formula; symmetry; method; remark; top zone-centre optical mode [cm-1]
V2AlC MAX phase; P63/mmc; B3LYP; without LO-TO splitting; 674